At the vdW-DF-C09 level, a two-dimensional crystal of ZrTaSnSe6 [No. 8] (2L) (remark: doubtful) shows an E_vac − E_F of 5.51 eV.

According to HISS, a (100) film of BaZnAl3 (about 13 Å thick) has an E_vac − E_F of 3.60 eV.